When Mo at the Zr position (site 3 of 3) in Zr5C3N2 (C2/m) (1 of 15 replaced) is calculated with r2SCAN+SOC, the mean density of states in a window of roughly ±0.4 eV centred on EF is 0.243 states/eV per atom.